Computed values

Task: estimate the optB88-vdW//rev-vdW-DF2 result for atomic B adlayer on Co(0001) (in-plane cell area 0.85 nm²) (remark: not checked against measurements; the surface itself rearranges).
Answer: average formation energy per adsorbate with respect to BH$_3$ and H$_2$ gases, 23.5 adsorbates/nm² -0.97 eV

Task: estimate the optB88-vdW//rev-vdW-DF2 result for an overlayer of NH on Al-terminated Al$_3$Ta(110) (in-plane cell area 1.4 nm²) (remark: not checked against measurements; the surface itself rearranges).
Answer: average formation energy per adsorbate with respect to NH$_3$ and H$_2$ gases, 10.8 adsorbates/nm² -0.81 eV, average formation energy per adsorbate with respect to NH$_3$ and H$_2$ gases, 12.9 adsorbates/nm² -0.74 eV and average formation energy per adsorbate with respect to NH$_3$ and H$_2$ gases, 15.1 adsorbates/nm² -0.70 eV

Q: What does rev-vdW-DF2 give for Br-covered TaSi$_2$(10-12) surface with Si termination (atomic Br adlayer) (in-plane cell area 1.53 nm²) (remark: not checked against measurements; the surface itself rearranges)?
A: The E$_{form}$ per adsorbate (mean, 7.9 nm⁻², Br$_2$(g) reference) is -1.68 eV and the E$_{form}$ per adsorbate (mean, 9.2 nm⁻², Br$_2$(g) reference) is -1.53 eV.

Q: What does optB88-vdW//rev-vdW-DF2 give for an overlayer of NH on Al-terminated RuAl(100) (in-plane cell area 1.07 nm²) (remark: not checked against measurements)?
A: The average formation energy per adsorbate with respect to NH$_3$ and H$_2$ gases, 0.9 adsorbates/nm² is -0.34 eV, the average formation energy per adsorbate with respect to NH$_3$ and H$_2$ gases, 3.7 adsorbates/nm² is -0.53 eV, the average formation energy per adsorbate with respect to NH$_3$ and H$_2$ gases, 5.6 adsorbates/nm² is -0.55 eV, the average formation energy per adsorbate with respect to NH$_3$ and H$_2$ gases, 7.4 adsorbates/nm² is -0.50 eV, the average formation energy per adsorbate with respect to NH$_3$ and H$_2$ gases, 9.3 adsorbates/nm² is -0.48 eV and the average formation energy per adsorbate with respect to NH$_3$ and H$_2$ gases, 11.2 adsorbates/nm² is -0.49 eV.

Task: estimate the optB88-vdW//rev-vdW-DF2 result for an adlayer of MoCp on Mo(111) (in-plane cell area 1.55 nm²) (remark: not checked against measurements; at best metastable in rev-vdW-DF2; a forced packing, past saturation).
Answer: mean formation energy per adsorbate at 5.8 per nm², against Mo(s), CH$_4$(g) and H$_2$(g) 5.65 eV

Task: estimate the r2SCAN+rVV10//rev-vdW-DF2 result for an adlayer of MeCp on Al/Sc-terminated Al3Sc(111) (1.16 nm² cell) (remark: not checked against measurements; the surface itself rearranges).
Answer: average formation energy per adsorbate with respect to CH$_4$ and H$_2$ gases, 3.4 adsorbates/nm² 6.25 eV

Task: estimate the r2SCAN+rVV10//rev-vdW-DF2 result for atomic Br adlayer on W(110) (in-plane cell area 1.14 nm²).
Answer: E$_{form}$ per adsorbate (mean, 8.8 nm⁻², Br$_2$(g) reference) -2.48 eV and E$_{form}$ per adsorbate (mean, 10.5 nm⁻², Br$_2$(g) reference) -2.20 eV

Q: What does RPBE//rev-vdW-DF2 give for SiF/t-WSi$_2$(112), Si-terminated surface (in-plane cell area 1.24 nm²) (remark: not checked against measurements)?
A: The Ē_f per adsorbate (θ = 0.8 nm⁻², zero of energy: HF(g), SiH$_4$(g), H$_2$(g)) is -0.84 eV, the Ē_f per adsorbate (θ = 9.6 nm⁻², zero of energy: HF(g), SiH$_4$(g), H$_2$(g)) is -0.88 eV and the Ē_f per adsorbate (θ = 10.5 nm⁻², zero of energy: HF(g), SiH$_4$(g), H$_2$(g)) is -0.77 eV.

Task: estimate the r2SCAN+rVV10//rev-vdW-DF2 result for HCOO on Ru(10-15) (in-plane cell area 1.35 nm²).
Answer: Ē_f per adsorbate (θ = 8.9 nm⁻², zero of energy: H$_2$O(g), CH$_4$(g), H$_2$(g)) 0.99 eV

Task: estimate the r2SCAN+rVV10//rev-vdW-DF2 result for atomic chlorine adsorbed as a layer on Si/Ti-terminated Ti$_5$Si$_3$(0001) (in-plane cell area 1.44 nm²) (remark: not checked against measurements; the surface itself rearranges; at best metastable in rev-vdW-DF2; run without spin, with rev-vdW-DF2's change with spin added; the program warned about an electronic state; may be far too high, as forms that rebuild the surface were set aside).
Answer: E$_{form}$ per adsorbate (mean, 12.5 nm⁻², Cl$_2$(g) reference) -1.92 eV

Q: What does rev-vdW-DF2 give for CH$_3$C on Ni-terminated delta-Ni$_2$Si(100), cell setting b < a < c (in-plane cell area 1.05 nm²) (remark: not checked against measurements; lies above a mixture of thinner and denser layers in rev-vdW-DF2)?
A: The average formation energy per adsorbate with respect to CH$_4$ and H$_2$ gases, 3.8 adsorbates/nm² is 2.34 eV and the average formation energy per adsorbate with respect to CH$_4$ and H$_2$ gases, 6.7 adsorbates/nm² is 2.41 eV.

Task: estimate the optB88-vdW//rev-vdW-DF2 result for atomic carbon adsorbed as a layer on Co/Si-terminated CoSi$_2$(110) (in-plane cell area 1.21 nm²) (remark: not checked against measurements; the surface itself rearranges; lies above a mixture of thinner and denser layers in rev-vdW-DF2).
Answer: average formation energy per adsorbate with respect to CH$_4$ and H$_2$ gases, 4.9 adsorbates/nm² 2.46 eV

Q: What does r2SCAN+rVV10//rev-vdW-DF2 give for the CH$_3$C adlayer on the N-terminated ε-TaN(10-11) surface (in-plane cell area 1.12 nm²) (remark: not checked against measurements; the surface itself rearranges; lies above a mixture of thinner and denser layers in rev-vdW-DF2)?
A: The average formation energy per adsorbate with respect to CH$_4$ and H$_2$ gases, 8.0 adsorbates/nm² is 2.25 eV.

Task: estimate the RPBE//rev-vdW-DF2 result for an atomic Cl adlayer on the Si-terminated ZrSi$_2$(021) surface (c < a < b) (in-plane cell area 0.92 nm²) (remark: not checked against measurements).
Answer: E$_{form}$ per adsorbate (mean, 1.1 nm⁻², Cl$_2$(g) reference) -2.14 eV, E$_{form}$ per adsorbate (mean, 3.3 nm⁻², Cl$_2$(g) reference) -2.08 eV, E$_{form}$ per adsorbate (mean, 4.4 nm⁻², Cl$_2$(g) reference) -1.98 eV, E$_{form}$ per adsorbate (mean, 5.5 nm⁻², Cl$_2$(g) reference) -1.84 eV and E$_{form}$ per adsorbate (mean, 6.6 nm⁻², Cl$_2$(g) reference) -1.76 eV

Task: estimate the RPBE//rev-vdW-DF2 result for an adlayer of CH3O on Si-terminated Mo3Si(110) (1.35 nm² cell) (remark: not checked against measurements; the surface itself rearranges).
Answer: Ē_f per adsorbate (θ = 11.8 nm⁻², zero of energy: CH$_4$(g), H$_2$O(g), H$_2$(g)) 1.77 eV

Q: What does RPBE//rev-vdW-DF2 give for NH on Ir(211) (in-plane cell area 1.09 nm²) (remark: at best metastable in rev-vdW-DF2)?
A: The average formation energy per adsorbate with respect to NH$_3$ and H$_2$ gases, 12.8 adsorbates/nm² is 1.05 eV.